Simulation summary

[HISS] O vacancy with added H near the amorphous SiO₂/amorphous InGaZnO₄ interface, 1.5 Å into the amorphous SiO2 from interface 2 (remark: one site in one model; includes a wider rearrangement of the stack; an unsure charge correction; the passivant doesn't stay bonded at the defect; not checked against measurements): reaction energy of passivation with H₂ as the atomic reservoir, EF at midgap of amorphous InGaZnO₄ (negative if exothermic) = -2.20 eV